Relaxed structures from a DFT study of the aqueous oxidation of the Si-Si bond of Si(SiH3)3-SiH3 (a cluster model of silicon) by peracetic acid with HF; 3 further explicit waters, its parts already together

They can include metastable forms and fragments. Learned potentials proposed many of the starting structures.

The reactants' complex (2 C, 1 F, 23 H, 6 O and 5 Si atoms, singlet), relaxed in B3LYP-D4 in a continuum of water:
37
pbc="F F F"
Si 1.872 -1.232 -1.567
Si 0.884 -1.984 0.423
Si -0.148 -4.04 -0.037
Si 2.593 -2.369 1.983
Si -0.734 -0.61 1.421
O -0.66 3.888 -0.252
O 0.562 3.561 0.412
C 1.074 2.37 0.029
C 2.4 2.133 0.682
O 0.517 1.618 -0.743
F -3.825 1.864 -0.565
O -2.484 3.072 1.435
O -1.951 1.433 -1.966
O -2.11 -1.188 -2.606
H 0.869 -0.776 -2.56
H 2.875 -0.165 -1.337
H 2.588 -2.4 -2.155
H -0.666 -4.661 1.212
H -1.294 -3.847 -0.967
H 0.809 -4.986 -0.67
H 2.044 -2.973 3.227
H 3.614 -3.296 1.425
H 3.268 -1.094 2.341
H -1.359 -1.39 2.524
H -1.8 -0.234 0.463
H -0.143 0.616 2.012
H -3.1 2.63 0.807
H 2.641 2.909 1.418
H 3.169 2.115 -0.105
H 2.383 1.144 1.161
H -2.988 1.668 -1.184
H -2.996 3.791 1.838
H -1.357 3.61 0.431
H -1.106 1.6 -1.486
H -1.954 0.466 -2.197
H -2.185 -1.737 -1.809
H -1.3 -1.504 -3.039

The products' complex (2 C, 1 F, 23 H, 6 O and 5 Si atoms, singlet), relaxed in B3LYP-D4 in a continuum of water:
37
pbc="F F F"
Si 0.852 2.842 -2.296
Si 1.492 0.993 -0.983
Si 3.485 0.097 -1.857
Si 1.865 1.679 1.233
Si -0.754 -0.74 -2.198
O 0.318 -0.216 -1.035
O -1.616 0.512 2.278
C -2.139 0.664 1.174
C -2.324 2.005 0.529
O -2.608 -0.34 0.46
F -0.539 -4.123 0.375
O 0.106 -1.439 3.137
O -2.565 -2.717 1.547
O 0.941 -2.294 0.759
H 2.018 3.759 -2.388
H -0.295 3.578 -1.706
H 0.479 2.399 -3.666
H 3.286 -0.351 -3.261
H 3.931 -1.07 -1.05
H 4.55 1.133 -1.831
H 0.723 2.452 1.781
H 3.065 2.559 1.203
H 2.144 0.521 2.118
H -1.377 -1.985 -1.71
H -0.002 -1.004 -3.45
H -1.764 0.31 -2.455
H 0.132 -3.327 0.517
H -2.022 1.965 -0.527
H -3.396 2.263 0.556
H -1.75 2.771 1.062
H -2.53 -1.237 0.928
H -0.567 -0.771 2.867
H 0.681 -1.956 1.666
H -1.907 -3.303 1.111
H -3.426 -3.134 1.389
H 0.799 -0.928 3.582
H 0.717 -1.567 0.138

An intermediate (2 C, 1 F, 23 H, 6 O and 5 Si atoms, singlet), relaxed in B3LYP-D4 in a continuum of water:
37
pbc="F F F"
Si 1.013 2.636 1.417
Si 1.32 1.877 -0.778
Si 3.395 0.795 -0.89
Si 1.456 3.751 -2.181
Si -0.29 0.403 -1.679
O -0.669 0.124 0.409
O -1.689 -0.884 0.624
C -2.818 -0.446 1.146
C -3.044 1.01 1.343
O -3.645 -1.321 1.455
F -2.806 -3.606 1.542
O -0.027 -3.863 -1.454
O 0.963 -1.529 1.666
O -0.176 -3.689 1.102
H 1.981 3.729 1.715
H 1.236 1.562 2.419
H -0.353 3.19 1.612
H 3.662 0.306 -2.271
H 3.419 -0.383 0.021
H 4.516 1.694 -0.499
H 2.467 4.725 -1.685
H 0.147 4.457 -2.258
H 1.841 3.356 -3.562
H -0.017 -1.061 -1.675
H 0.078 0.669 -3.144
H -1.727 0.781 -1.742
H -1.144 -3.622 1.315
H -2.874 1.548 0.4
H -4.063 1.174 1.713
H -2.309 1.393 2.068
H -3.168 -2.661 1.475
H 0.015 -2.946 -1.78
H 0.794 -4.279 -1.764
H 0.454 -0.815 1.174
H 1.863 -1.508 1.305
H 0.302 -2.779 1.358
H -0.104 -3.788 0.083
